When CoFeTa (space group Imma, no. 74) is calculated with r2SCAN, the logarithmic volume derivative of the magnetic moment is 1.94 and the B is 183 GPa.